Computed values

[DFT (LDA)] PuPt in Cmcm, (001)-oriented surface, 17.0 Å film (remark: doubtful: it includes the strain energy of another functional's geometry): specific surface energy = 1.6 J/m^2